chlorine-passivated Si(100)-2×1 surface with a single Cl on every dimer atom, C atom (in C11H13Hf; bonded to 3 H and Hf) of reacted HfCp2Me2 (split into C11H13ClHf (with Cl from the slab, with no bond to the surface) and CH3 (on Si)), at a coverage of 0.85/nm²; r²SCAN+rVV10 (remark: other products may be lower); length of the C–H bond: 1.09 Å; length of the C–Hf bond: 2.24 Å; vertical offset Δz from the highest non-H atom of the pre-adsorption surface: 5.9 Å